{"formula": "AgMn2InSe4", "sg": "I-42m, No. 121", "xc": "r²SCAN + spin-orbit coupling", "orbital contribution to the Mn magnetic moment with spins oriented along the c axis [Bohr magnetons]": 0.012, "m_orb(Mn) for M ∥ a [Bohr magnetons]": 0.012}
{"formula": "Ag2AuZn3", "sg": "Fmmm, No. 69", "xc": "r²SCAN", "gold electric field gradient (V_zz) [×10²¹ V/m²]": 8.55, "electric field gradient asymmetry η at the gold nucleus": 0.36, "size of the Au NMR quadrupolar coupling C_Q [MHz]": 113, "Au NQR frequency ν_NQR (highest line) [MHz]": 57.7}
{"formula": "Ba4Ag3Au", "sg": "Pmm2, No. 25", "case": "197Au Mössbauer spectroscopy", "xc": "r²SCAN", "nuclear quadrupole splitting of Au [mm/s]": 1.24, "gold electric field gradient (V_zz) [×10²¹ V/m²]": 10.7, "electric field gradient asymmetry η at the gold nucleus": 0.76}
{"formula": "Fe3Ni12Si", "sg": "P4/mmm, No. 123", "xc": "r²SCAN + spin-orbit coupling", "orbital contribution to the Si magnetic moment with spins oriented along the c axis [Bohr magnetons]": -0.002, "m_orb(Si) for M ∥ a [Bohr magnetons]": -0.002}
{"formula": "Heusler Ni2CuSb", "xc": "r²SCAN", "lowest bulk plasmon energy [eV]": 19.39}
{"formula": "CaAu2(SO4)4", "sg": "C2/m, No. 12", "xc": "r²SCAN", "rms displacement of S along the a axis at 298 K [Å]": 0.111, "rms displacement of S along the b axis at 298 K [Å]": 0.089, "rms vibrational amplitude of sulfur in the c direction at 298 K [Å]": 0.109, "rms displacement of O along the a axis at 298 K [Å]": 0.126, "rms displacement of O along the b axis at 298 K [Å]": 0.114, "rms vibrational amplitude of oxygen in the c direction at 298 K [Å]": 0.129}
{"formula": "Rh2AuIn2", "sg": "P4/mbm, No. 127", "xc": "r²SCAN", "gold electric field gradient (V_zz) [×10²¹ V/m²]": 16.0, "electric field gradient asymmetry η at the gold nucleus": 0.00, "size of the Au NMR quadrupolar coupling C_Q [MHz]": 212, "Au NQR frequency ν_NQR (highest line) [MHz]": 106}
{"formula": "Fe2SeS", "sg": "P4mm", "xc": "r²SCAN+rVV10 shifted to the HSE06 gap", "refractive index in the long-wavelength limit": 2.84, "optical dielectric constant": 8.21, "refractive index at a wavelength of 589 nm": 3.30, "long-wavelength Δn": 0.832, "optical birefringence at 589 nm": 1.445, "absorption threshold for vertical transitions at α = 1 μm⁻¹ [eV]": 2.17}
{"formula": "CsHgNbCl6", "sg": "P312, No. 149", "xc": "r²SCAN+rVV10 shifted to the HSE06 gap", "direct contribution to the absorption coefficient at 589 nm [per μm]": 26}
{"formula": "beta-BeO", "case": "Cu interstitial (Cu_i), optimal growth conditions for forming the defect", "xc": "r²SCAN with HSE06 band edges", "remark": "further charges may be stable", "E_f(q = +3, E_F = E_VBM) [eV]": -1.35}
{"formula": "VMn2Co3", "sg": "Cmmm", "xc": "r²SCAN + spin-orbit coupling", "magnetocrystalline anisotropy constant [MJ/m³]": 0.069, "E_MAE [meV per magnetic atom]": 0.0051, "magnetic anisotropy field H_K [T]": 0.11, "κ (magnetic hardness)": 0.18, "upper bound on (BH)_max [kJ/m³]": 128}
{"formula": "Sr5Bi2Te2S6", "sg": "P-3m1", "case": "holes", "xc": "HSE06 + spin-orbit coupling", "peak τ-scaled power factor σS²/τ at 300 K [×10¹⁰ W/(m K² s)]": 1.6, "peak τ-scaled power factor σS²/τ at 600 K [×10¹⁰ W/(m K² s)]": 2.7, "peak τ-scaled power factor σS²/τ at 900 K [×10¹⁰ W/(m K² s)]": 3.9}
{"formula": "a-Nb0.9Hf0.1O2.45/1L-WS2 interface", "xc": "r²SCAN with hybrid band edges", "remark": "a learned potential made the glass; this method failed its lab check", "CBO (Nb0.9Hf0.1O2.45 relative to WS2) [eV]": -0.112}
{"formula": "zinc-blende MgS", "case": "Mn incorporated on the Mg sublattice (MnMg), optimal growth conditions for forming the defect", "xc": "r²SCAN with HSE06 band edges", "E_f(q = +3, E_F = E_VBM) [eV]": 0.22, "E_f(q = +2, E_F = E_VBM) [eV]": -0.43, "E_f(q = +1, E_F = E_VBM) [eV]": -0.46, "E_f(q = 0, E_F = E_VBM) [eV]": 0.26}
{"formula": "Sr4Mg3Ir2", "sg": "C2/m, No. 12", "case": "193Ir Mössbauer spectroscopy", "xc": "r²SCAN", "nuclear quadrupole splitting of Ir [mm/s]": 2.13, "iridium electric field gradient (V_zz) [×10²¹ V/m²]": 12.2, "electric field gradient asymmetry η at the iridium nucleus": 0.92}
{"formula": "SrIn2Se4", "sg": "Fddd, No. 70", "case": "Mn incorporated on the In sublattice (MnIn), Wyckoff site 32h, x = 0.09, y = 0.0, z = 0.95, growth conditions giving the lowest defect formation energy", "xc": "r²SCAN+rVV10 with HSE06 band edges", "E_f(q = +2, E_F = E_VBM) [eV]": 0.55, "E_f(q = +1, E_F = E_VBM) [eV]": 0.38, "E_f(q = 0, E_F = E_VBM) [eV]": 0.81}